Simulation summary

Compound & Symmetry & Case & Method & Remark & Result \\
\hline
TiSi & Pnma & Re migration by the vacancy mechanism, on Ti's site, paired with a vacancy of Ti, axes b < c < a & r²SCAN & not checked against measurements & solute–vacancy binding energy (positive = attractive) 0.47 eV \\
amorphous SiO$_{2}$ with a surface OH density of 4.1 nm⁻² & - & band of the Si-N stretch of N bonded to two C and Si (mixed with the skeletal bend at Si bonded to two C, N and O; skeletal bend at N bonded to two C and Si; one mode per cell) at the reacting site after the step O-H* + SiMe3(NC4H8) → O-SiMe2(NC4H8)* + CH4, 1.5 nm² cell & rev-vdW-DF2 & such values missed their lab check in r2SCAN+rVV10; one small patch, and a learned potential made the glass; the product may have lower forms; less sure, as it couples to atoms that were held & wave number (harmonic) 465 cm-1 \\
product complex of the gas-phase ligand exchange Nb((CH3)3CN)(N(CH3)2)3 + BCl3 → Nb((CH3)3CN)(N(CH3)2)2Cl + BCl2N(CH3)2 & - & singlet & ωB97M-V//ωB97X-D3(BJ) & not checked against measurements & enthalpy at 298 K with respect to the infinitely separated reactants -284.2 kJ mol⁻¹ \\
monoclinic ZrO$_{2}$ & P2$_{1}$/c & La–Al complex ($\mathrm{La_{Zr}}$–$\mathrm{Al_{Zr}}$), charge -1, spin 1/2, about C1 symmetry, nucleus: O with 1 O at 2.12 Å and 3 Zr at 2.13 to 2.17 Å, 2.12 Å from the atom with the most spin & HSE06 & this charge is never the stable one & N$_{p}$↑ − N$_{p}$↓ in the atom's PAW sphere 0.404 electrons \\